According to rev-vdW-DF2, YAlTe3 (R3m) has an enthalpy of formation of -0.91 eV per atom.

According to r²SCAN, Ba4CoO5 (Pmmm) has an enthalpy of formation of -2.43 eV per atom.

According to r²SCAN+D4, Ag3PS4 (P6_3mc) has an enthalpy of formation of -0.25 eV per atom.

At the PBE level, HoRhBi (Pnma) shows an enthalpy of formation of -0.69 eV per atom.